r2SCAN+D3(BJ) predicts that 2H-SnS2 in P-3m1, #164 (uniaxially strained by -0.8% along [11-20]) has a V/N of 23 Å3/atom. r2SCAN+SOC predicts that Mo4Cu3Pt in Cmm2, #35 has a ΔHf of 0.1 eV atom⁻¹. GGA-PBEsol gives BeZnSe2 in P-4m2, #115 (uniaxial [001] strain of +2%, laterally clamped) an energy difference ΔE with respect to the unstrained lattice of 2.210 meV per atom and a uniaxial tensile stress (negative in compression) of 2.149 GPa. HSE06 predicts that Zr4GaSnC2 in P-6m2 (remark: without LO-TO splitting) has a highest-frequency Γ mode without LO–TO splitting of 580 1/cm. GW (G0W0@PBE) gives Ca4AsSbO in I4mm (+0.8% biaxial strain in the (100) plane) a calculated minimum direct energy gap of 2.451 eV. MACE-MPA-0 (machine-learned potential) gives YScIn6 in P4/mmm, #123 a bulk modulus B of 54 GPa. HSE06 predicts that NbPt3 in Pm-3m, #221 (keeping the NbCo3 lattice) has a lowest ω_opt(Γ) (< 0 if imaginary) of 208.7 1/cm. LDA gives Hf2RuZn in P4/mmm, #123 a V/N of 16 Å3/atom. GGA-PBEsol gives MgTiPtIr in F-43m, #216 an average DOS within approximately ±0.2 eV of the Fermi level of 0.693 states/eV per atom, a mean carrier speed at the Fermi energy of 4.114 10⁵ m/s, an isotropically averaged Drude plasma energy of 4.875 eV and a ρ0λ averaged over transport directions of 9.676 10⁻¹⁶ Ω m². PET-OMat-S+D3(BJ) (machine-learned potential) gives ordered Cd0.4Zn0.6S0.2Se0.8 in R3m, #160 (biaxially strained by -1.5% in the (11-20) plane) a lowest ω_opt(Γ) (< 0 if imaginary) of 25.29 1/cm. PET-OMat-S (machine-learned potential) gives Cd3Be3S2Se4 in P3m1, #156 a lowest ω_opt(Γ) (< 0 if imaginary) of 27.99 1/cm. GGA-PBEsol gives MgZnGeO4 in Cmc21, #36 a ΔHf of -1.9 eV atom⁻¹. HSE06 gives BaPb2O3 in Imma, #74 a calculated minimum direct energy gap of 2.229 eV. rev-vdW-DF2 predicts that ordered Sr2AsCl0.5Br0.5 in P2/m, #10 (biaxially strained by -1% in the (100) plane) has a calculated VBM–CBM gap of 1.1 eV. LDA gives LaZnAs in P3m1 a ΔHf of -0.9 eV atom⁻¹. LDA gives trigonal Se (biaxially strained by -3% in the (10-10) plane) a calculated VBM–CBM gap of 0.7 eV. When unstrained Se (gray, helical chains, P3121) is measured, the band gap is 1.84 eV. HSE06 predicts that Rh2FeAl in P4/mmm, #123 has an elastic stiffness constant C13 of 137.2 GPa, an elastic stiffness constant C33 of 365.0 GPa, an elastic stiffness constant C44 of 84.55 GPa, a largest atomic spin magnetic moment of 3.631 μ_B, a Poisson's ratio (Voigt–Reuss–Hill average) of 0.295 and a longitudinal wave speed cL in a polycrystal of 6.223 km/s. GGA-PBEsol predicts that ordered MgSn0.5Si0.5N2 in I-42m, #121 (uniaxially strained by -3% along [100]) has a lowest ω_opt(Γ) (< 0 if imaginary) of 195.7 1/cm, a relative permittivity εr (electronic contribution, averaged over directions) of 5.417 and a long-wavelength index of refraction (isotropic average) of 2.328. LDA predicts that TaNbW3 in I4mm has an average DOS within approximately ±0.2 eV of the Fermi level of 0.482 states/eV per atom. TASK gives AgScMnCl6 in P312, #149 (keeping the KScMnCl6 lattice) a magnetic moment per atom of 0.6 μB/atom. r²SCAN gives KPtO6I in P312, #149 a V/N of 16 Å3/atom. AM05 gives Rb2NaZrOF5 in I4mm, #107 (remark: doubtful) an electron effective mass m* of 6.36 m_0. vdW-DF2 gives ordered Ga0.5Al0.5Se in P-6m2, #187 (keeping the GaAlTe2 lattice) (remark: without LO-TO splitting) a highest-frequency Γ mode without LO–TO splitting of 373 1/cm. HSE06 predicts that LiIn2SbTe2 in I-4m2, #119 (biaxially strained by -1.5% in the (110) plane) has a calculated VBM–CBM gap of 1.1 eV.